Calculated properties

Se on the As site complexed with a Ga vacancy in cubic GaAs (charge -2, atom: Se with 3 Ga at 2.48 Å, part of the defect) was studied in PBEsol ΔSCF on r²SCAN geometries (remark: such values missed their lab check, which had only other elements; one k-point can split like atoms by about 0.3 eV), where its Se 3d core-level binding energy shift relative to substitutional Se on the As site in charge state +1 equals -1.11 eV.
A C atom (in C9H15Pt; bonded to H, 2 C and Pt, and to Ir of the surface) of the adsorbed product of the step Pt(MeCp)Me3 → C9H15Pt* + H* (Pt(MeCp)Me3 dissociates at a C-H bond of the ring's methyl) on Ir(111), with a quarter layer of O in fcc hollows (2×2) (coverage 0.98 per nm²) was studied in r²SCAN ΔSCF on r²SCAN+rVV10 geometries (remark: not checked against measurements; the product may have lower forms), where its core-level C 1s binding-energy shift (relative to C bonded to H, 2 C and Pt in gaseous Pt(MeCp)Me3, C-C 1.43 Å, C-Pt 2.33 Å, after adding the adsorbate-free surface's work function) equals 0.01 eV, its initial-state part of the C 1s shift (relative to C bonded to H, 2 C and Pt in gaseous Pt(MeCp)Me3, C-C 1.43 Å, C-Pt 2.33 Å, after adding the adsorbate-free surface's work function) equals 2.04 eV and its final-state (screening) part of the C 1s shift (relative to C bonded to H, 2 C and Pt in gaseous Pt(MeCp)Me3, C-C 1.43 Å, C-Pt 2.33 Å, after adding the adsorbate-free surface's work function) equals -2.03 eV.
A C atom (in C5H9O2; bonded to 2 C and O) of reacted acetylacetone (enol) (turned into C5H9O2 (with H from the slab, on Si)) on SiO2(101) (α-cristobalite) with 4.9 Si-H per nm² (adsorbed at an areal density of 0.61/nm²) was studied in PBEsol ΔSCF on r²SCAN+rVV10 geometries (remark: its lab check passed, but had no case like this; other products may be lower), where its BE(C 1s) relative to E_vac of the surface prior to adsorption (single-line experimental calibration) equals 291.45 eV.
Ge on Al's site next to a vacancy of N in wurtzite AlN (P63mc) (net spin 0 μB at charge 0 and 1 μB at charge -1, in a metastable form at charge 0) was studied in DD-r²SCAN (remark: one charge is never the lowest (negative U)), where its ε(0/1-) − Ev equals 5.22 eV and its Ec − ε(0/1-) equals 1.43 eV.
An O atom (bonded to 1 In and 2 Ga at 1.79 to 2.17 Å) in amorphous In-Ga-Zn oxide (In:Ga:Zn = 1:3:2) (defect-free, quenched sample 8) was studied in r²SCAN with semicore states (remark: such values missed their lab check; a learned potential made the glass; the sign means little, as η is near 1), where its ¹⁷O quadrupole coupling C_Q (eQV_zz/h) equals -5.46 MHz.
Interstitial Ar in W (Im-3m) (most stable site, Ar next to 4 W) was studied in DFT (r2SCAN), where its shortest Ar-W interatomic distance equals 2.19 Å and its shortest distance from Ar to any W site of the undistorted host lattice equals 1.77 Å.
A free-standing 1.49 nm diameter [10-10] nanowire of WC (P-6m2) (84 atoms per repeat, as W42C42) was studied in RPBE on rescaled r²SCAN geometries (remark: functionals differ widely on its moments), where its maximum atomic magnetic moment equals 0.09 Bohr magnetons, its lowest signed atom-resolved magnetic moment (positive along the largest moment) equals 0.00 Bohr magnetons and its summed site magnetic moments Σm_i per 84-atom cell equals 0.22 Bohr magnetons.
Zn diffusion along the Σ3 (112)[1-10] symmetric tilt grain boundary in fcc Rh was studied in DFT (PBEsol) (remark: the same calculation in r2SCAN missed its lab check), where its substitutional Zn energy relative to the most stable Zn site there equals 0.00 eV, its energy of the Zn–vacancy pair on the Rh lattice sites above the Zn ground-state configuration there equals 1.60 eV and its excess energy of interstitial or interstitialcy Zn over the most favorable Zn state there equals 2.04 eV.
The nearest metal to an H on metal at an O vacancy holding one H (charge -1; with two electrons trapped on metals) in amorphous InGaZnO4 of low density (5.24 g/cm³) was studied in LAK ΔSCF on r²SCAN geometries (remark: not checked against measurements; a learned potential made the glass; some sites may ionize in a larger cell; most sites are probably less stable than at charge +1), where its dispersion (1 s.d.) of zinc 2p core-level shifts among the 12 such sites occupied by zinc equals 0.36 eV.
Within r²SCAN-D4//rev-vdW-DF2, solid Fe(C5H4SiMe3)2 (C5H4SiMe3 has SMILES C[Si](C)(C)c1cc[cH-]c1) (molecular crystal, sp. gr. P21/c, Z(primitive) = 2) (remark: the same calculation in rev-vdW-DF2 missed its lab check on differences between like compounds; melting and decomposition are ignored; this method overstates metal-organics' vapor pressures, on average over tenfold) is found to have a log10 vapour pressure (Pa) at 25 °C of 0.8, a log10 vapour pressure (Pa) at 50 °C of 2.1, a log10 vapour pressure (Pa) at 100 °C of 4.2, a log10 vapour pressure (Pa) at 150 °C of 5.8 and an equilibrium sublimation temperature at p = 1 Torr of 323 K.
Within DFT (r2SCAN), an O atom (bonded to 1 In and 2 Ga; 3.61 Å from the defect) at an O vacancy (charge 0; the missing O was bonded to 3 Ga; nearest metals Ga at 1.9 Å, Ga at 2.2 Å, Ga at 2.4 Å, Ga at 2.6 Å and Ga at 3.9 Å) in amorphous oxide of In and Ga in the atomic ratio 1:5 (remark: such values missed their lab check; a learned potential made the glass) is found to have a ¹⁷O quadrupole coupling C_Q (eQV_zz/h) of 4.41 MHz and a η (EFG) of 0.20.
Within rev-vdW-DF2, a single Zn adatom on a MoSe2 monolayer (remark: the same calculation in r2SCAN+rVV10 missed its lab check on metal adatoms) is found to have an E_ads (vs. isolated atom, negative = bound) of -0.160 eV.